{"formula": "IrHgTe4", "sg": "P2/m, no. 10", "xc": "SevenNet-0 (machine-learned potential)", "remark": "without LO-TO splitting", "highest optical phonon frequency at Γ [cm-1]": 137}
{"formula": "Mg2GeSiN4", "sg": "I-4", "xc": "PET-OMAD-S (machine-learned potential)", "remark": "without LO-TO splitting", "highest optical phonon frequency at Γ [cm-1]": 799}
{"formula": "Rb2LiMnH6", "sg": "P-3m1, no. 164", "xc": "PBEsol", "remark": "without LO-TO splitting", "highest optical phonon frequency at Γ [cm-1]": 1596}
{"formula": "Pt2ZnSi", "sg": "P21/m", "xc": "MACE-MPA-0 (machine-learned potential)", "remark": "without LO-TO splitting", "highest optical phonon frequency at Γ [cm-1]": 335}
{"formula": "ordered Hf0.75Zr0.25O2", "sg": "I-42m, no. 121", "xc": "r2SCAN", "remark": "without LO-TO splitting", "highest optical phonon frequency at Γ [cm-1]": 718}
{"formula": "Nb6MoOs", "sg": "Pmmm, no. 47", "xc": "MACE-MPA-0 (machine-learned potential)", "remark": "without LO-TO splitting", "highest optical phonon frequency at Γ [cm-1]": 250}
{"formula": "Ti3Mo2Cu", "sg": "P-3m1, no. 164", "xc": "MACE-MPA-0 (machine-learned potential)", "remark": "without LO-TO splitting", "highest optical phonon frequency at Γ [cm-1]": 244}
{"formula": "MnFe2Pb3", "sg": "Cmmm, no. 65", "xc": "PBEsol", "remark": "without LO-TO splitting", "highest optical phonon frequency at Γ [cm-1]": 235}